formula & symmetry & system & theory & remark & defect formation energy at mid-gap [eV] \\
\hline
chalcopyrite MgSiP2 & I-42d & Li on Mg's site, in the growth that favours it most & r2SCAN with HSE06 band edges & further charges may be stable & 0.65 \\
Mg$_{2}$ZnO$_{3}$ & Cmc2$_{1}$, no. 36 & zinc interstitial, growth conditions giving the lowest defect formation energy & r2SCAN with HSE06 band edges & further charges may be stable & 1.86 \\
Ca5Ge3O11 & P-1 & Ge on Ca's site, site 2i at 0.29 0.7 0.0, in the growth that favours it most & r2SCAN with HSE06 band edges & further charges may be stable & 0.91 \\
γ-indium monoselenide & - & selenium-site iodine, 3a position (0, 0, 0.28), optimal growth conditions for forming this defect & r2SCAN+rVV10 with HSE06 band edges & - & 0.70 \\
CsOH & Pnma & Sr on Cs's site, in the growth that favours it most & r2SCAN with HSE06 band edges & - & 0.26 \\
Sr$_{2}$BN$_{2}$F & Pnma, no. 62 & boron-site beryllium, growth conditions giving the lowest defect formation energy & r2SCAN with HSE06 band edges & - & 1.19 \\
Bi6SeO12 & R-3 & O vacancy, site 18f at 0.04 0.16 0.89, in equilibrium with the phases into which the crystal would decompose & r2SCAN with HSE06 band edges & further charges may be stable & 0.11 \\
Zn$_{3}$GaAlSe$_{6}$ & R3, no. 146 & zinc-site lithium, growth conditions giving the lowest defect formation energy & r2SCAN with HSE06 band edges & further charges may be stable & 0.25 \\